Crystal, Symmetry, Functional, Conduction-band effective mass [m_e]
Ge7Si9, "P1, triclinic", DFT (r2SCAN), 0.35
TiFe2Li2O5, "P1, triclinic", r2SCAN+U, 6.10
FeBa3NaO6, "R-3c, rhombohedral", r2SCAN+U, 14.00
K4La3PuO8, R-3m, DFT (r2SCAN), 8.00
Li8P2Se, "Immm, orthorhombic", DFT (r2SCAN), 0.44
InLi4SbO6, "C2, monoclinic", DFT (r2SCAN), 0.47
Cs2Ac2US6, C2/m, r2SCAN+rVV10, 12.00
Cs4OF2, Pbam, r2SCAN+rVV10, 0.45
SnMnBaS4, "Fdd2, orthorhombic", r2SCAN+rVV10, 4.60
CaYAgSe3, P21/m, DFT (r2SCAN), 0.45
Mn2Tl2Cl7, "C2/m, monoclinic", r2SCAN+U+rVV10, 9.20
GaCrB2O6, "R-3, rhombohedral", r2SCAN+U, 6.60
Ga2MgSe4, "P-42m, tetragonal", r2SCAN+rVV10, 0.19
Ba3Sc2O6, I4/mmm, DFT (r2SCAN), 1.10
Cs3Pr2ErTe6, C2/m, r2SCAN+rVV10, 0.48
Cu2MnTiS4, I-42m, DFT (r2SCAN), 1.00